According to the RPA on formation and cohesion (on PBEsol's orbitals), Ti$_2$TcHg (space group No. 123) (remark: from hcp Ti) has a formation energy by the RPA of -0.37 eV per atom.

When YN (Fm-3m) is measured, the density is 5.9 g/cm³ and the cohesive energy is 1197 kJ/mol (heats of formation). At the DFT-PBE level, YN (space group No. 63) shows a density of 5.12 g/cm³, an energy above competing phases of 308 meV/atom and a cohesive energy of 6.13 eV/atom.